{"formula": "amorphous InGaZnO4", "case": "H atom (neighbours Ga at 1.59 Å (which has 4 O), Zn at 1.83 Å (4 O); nearest O at 2.43 and 2.43 Å) at interstitial H (charge -1; as H on metal; nearest metals Ga at 1.6 Å, Zn at 1.8 Å, Ga at 2.9 Å, In at 3.0 Å and Ga at 3.2 Å)", "xc": "HSE06 on r2SCAN geometries", "remark": "such values missed their lab check, which had only other elements; a learned potential made the glass; usually not the lowest form at this charge", "²H quadrupole coupling constant C_Q [MHz]": 0.083, "quadrupolar asymmetry": 0.13}